First-principles data

Compound, Space group, Method, Result
hexagonal LiBaBi intermetallic, P63/mmc, SOGGA11-X, calculated smallest direct gap 2.395 eV
cubic CuPd2In intermetallic, Fm-3m, PET-OMAD-S (machine-learned potential), lowest optical phonon at the zone centre (negative if imaginary) 129.1 cm⁻¹